HSE06 hybrid DFT run on NaAu3ZrTe4 (P-42m), -2.4% biaxial strain in the (100) plane finished: V/N = 30 Å3/atom